First-principles data

compound	symmetry	case	functional	result	measured
B2BaS4	No. 9	-	r²SCAN+rVV10	mass per unit volume 3.25 g/cm3; energy relative to competing phases -22 meV per atom; cohesive energy Ec 5.02 eV atom⁻¹	-
MgAu2F8 (magnesium gold fluoride)	No. 14	-	DFT-r2SCAN	mass per unit volume 6.17 g/cm3; energy relative to competing phases -34 meV per atom; cohesive energy Ec 3.33 eV atom⁻¹	-
ordered KBr0.2Cl0.8	No. 166	-	DFT-r2SCAN	mass per unit volume 2.16 g/cm3; energy relative to competing phases 2 meV per atom; cohesive energy Ec 3.26 eV atom⁻¹	-
A15 PtTa3	-	-	DFT-r2SCAN	mass per unit volume 17.80 g/cm3; energy relative to competing phases -14 meV per atom; cohesive energy Ec 7.85 eV atom⁻¹; N(EF) 1.23 per eV per atom	-
As2Sb4Se3	No. 164	-	r²SCAN+rVV10	mass per unit volume 5.96 g/cm3; energy relative to competing phases 24 meV per atom; cohesive energy Ec 2.97 eV atom⁻¹; N(EF) 0.08 per eV per atom	-
S3SbSc	No. 11	-	r²SCAN+rVV10	mass per unit volume 3.76 g/cm3; energy relative to competing phases 48 meV per atom; cohesive energy Ec 4.45 eV atom⁻¹	-
Hf3SnC (hafnium tin carbide)	No. 63	-	r²SCAN+rVV10	mass per unit volume 12.29 g/cm3; energy relative to competing phases -27 meV per atom; cohesive energy Ec 7.00 eV atom⁻¹; N(EF) 0.42 per eV per atom	-
wurtz-stannite AgCd2GaS4	-	-	DFT-r2SCAN	mass per unit volume 4.69 g/cm3; energy relative to competing phases -1 meV per atom; cohesive energy Ec 3.18 eV atom⁻¹	density 4.726 g/cm³ (orthorhombic, X-ray density)
Hf4C3N	R-3m	-	DFT-r2SCAN	mass per unit volume 12.89 g/cm3; energy relative to competing phases 8 meV per atom; cohesive energy Ec 7.98 eV atom⁻¹; N(EF) 0.14 per eV per atom	-
V2O3(SeO4)2	C2/c	-	DFT-r2SCAN	mass per unit volume 3.70 g/cm3; energy relative to competing phases 28 meV per atom; cohesive energy Ec 4.47 eV atom⁻¹	-
tetragonal C2La	No. 139	-	DFT-r2SCAN	mass per unit volume 5.27 g/cm3; energy relative to competing phases -13 meV per atom; cohesive energy Ec 6.71 eV atom⁻¹; N(EF) 0.32 per eV per atom	density 5290 kg/m³ (CaC2 type)
SrGa2As2 (strontium gallium arsenide)	No. 10	-	DFT-r2SCAN	mass per unit volume 5.13 g/cm3; energy relative to competing phases -21 meV per atom; cohesive energy Ec 3.43 eV atom⁻¹	density 5.175 g/cm³ (monoclinic, 200 K, X-ray density)
Zr8C5	R-3m	-	DFT-r2SCAN	mass per unit volume 6.27 g/cm3; energy relative to competing phases 26 meV per atom; cohesive energy Ec 7.26 eV atom⁻¹; N(EF) 0.30 per eV per atom	-
BaIn	Cmcm	-	r²SCAN+rVV10	mass per unit volume 5.91 g/cm3; energy relative to competing phases -35 meV per atom; cohesive energy Ec 3.03 eV atom⁻¹; N(EF) 0.27 per eV per atom	-
Ni2TiO4 (nickel titanium oxide)	No. 65	-	DFT-r2SCAN	mass per unit volume 5.27 g/cm3; energy relative to competing phases 95 meV per atom; cohesive energy Ec 5.63 eV atom⁻¹	-
CaFeLaMoO6	No. 7	-	r²SCAN+U	mass per unit volume 5.82 g/cm3; energy relative to competing phases 17 meV per atom	-
Lu7InW8O32	C2	-	r²SCAN+U	mass per unit volume 9.77 g/cm3; energy relative to competing phases 18 meV per atom	-
Bi4Te5S	Cm	-	r²SCAN+rVV10	mass per unit volume 7.44 g/cm3; energy relative to competing phases 28 meV per atom; cohesive energy Ec 2.85 eV atom⁻¹	-
intermetallic PuHgBi2	No. 123	-	DFT-r2SCAN	mass per unit volume 12.85 g/cm3; energy relative to competing phases 9 meV per atom; cohesive energy Ec 2.48 eV atom⁻¹; N(EF) 0.67 per eV per atom	-
AsPr2Se	No. 166	nonmagnetic calculation	DFT-r2SCAN	mass per unit volume 6.49 g/cm3; N(EF) 0.356 per eV per atom	-
CuTi2S4 (copper titanium sulfide)	No. 166	-	DFT-r2SCAN	mass per unit volume 3.87 g/cm3; energy relative to competing phases 22 meV per atom; cohesive energy Ec 4.92 eV atom⁻¹; N(EF) 0.41 per eV per atom	-
Ge2Te3	No. 162	-	r²SCAN+rVV10	mass per unit volume 5.22 g/cm3; energy relative to competing phases 33 meV per atom; cohesive energy Ec 3.15 eV atom⁻¹	-
La2CdSe4 (lanthanum cadmium selenide)	No. 227	-	r²SCAN+rVV10	mass per unit volume 5.23 g/cm3; energy relative to competing phases 124 meV per atom; cohesive energy Ec 4.71 eV atom⁻¹	La2CdSe4 (Th3P4 type, I-43d): density 6.63 g/cm³
CuO12Sr4W2Zn	No. 83	-	DFT-r2SCAN	mass per unit volume 6.95 g/cm3; energy relative to competing phases 20 meV per atom; cohesive energy Ec 5.73 eV atom⁻¹	-